Computed values

We ran RPBE on rescaled r2SCAN geometries on a free-standing (111) slab, 1.89 nm thick, of Al$_3$Sc (scandium trialuminide) (Pm-3m, no. 221) (8 atomic layers, with 3.5 N atoms/nm² adsorbed in an ordered layer on the top face) (remark: not checked against measurements) and found that its adsorption energy per N atom relative to ½ N$_2$ (negative = bound, no ZPE) is -0.95 eV.

We ran RPBE on rescaled r2SCAN geometries on a free-standing (111) slab, 1.11 nm thick, of Ir (iridium) (Fm-3m, no. 225) (5 atomic layers, with 7.8 N atoms/nm² adsorbed in an ordered layer on the top face) (remark: not checked against measurements) and found that its adsorption energy per N atom relative to ½ N$_2$ (negative = bound, no ZPE) is 0.52 eV.

When a free-standing (100) slab, 0.72 nm thick, of NiAl (nickel monoaluminide) (Pm-3m, no. 221) (5 atomic layers, both faces Al-terminated, with 6.1 N atoms/nm² adsorbed in an ordered layer on the top face) is calculated with PBEsol on rescaled r2SCAN geometries (remark: not checked against measurements), the adsorption energy per N atom relative to ½ N$_2$ (negative = bound, no ZPE) is -1.31 eV.

We ran RPBE on rescaled r2SCAN geometries on a free-standing (100) slab, 0.71 nm thick, of CoSi$_2$ (cobalt disilicide) (Fm-3m, no. 225) (5 atomic layers, both faces Si-terminated, with 7.1 N atoms/nm² adsorbed in an ordered layer on the top face) (remark: not checked against measurements) and found that its adsorption energy per N atom relative to ½ N$_2$ (negative = bound, no ZPE) is -0.42 eV.

We ran PBEsol on rescaled r2SCAN geometries on a free-standing (111) slab, 0.62 nm thick, of Cu (copper) (Fm-3m, no. 225) (3 atomic layers, with 9 N atoms/nm² adsorbed in an ordered layer on the top face) (remark: not checked against measurements) and found that its adsorption energy per N atom relative to ½ N$_2$ (negative = bound, no ZPE) is 1.74 eV.